We ran r2SCAN on r2SCAN+rVV10 geometries on a Cl atom (bonded to Si; one of 3 alike) of intact adsorbed SiCl4 on amorphous HfO2 with 6.7 F per nm² (coverage 0.84 per nm²) (remark: one small patch, and a learned potential made the glass; the surface is metastable, as it has a lower form; at best metastable, as a reacted form is lower) and found that its ground-state Bader charge of Cl is -0.72 e, its Bader charge on core-ionised Cl, counting the hole's positive charge is 0.05 e, its adsorbate Bader electron gain in the core-hole state (overstates charge transfer) is 0.07 and its initial-state Cl 2p3/2 CLS range over like atoms (max − min) is 0.28 eV.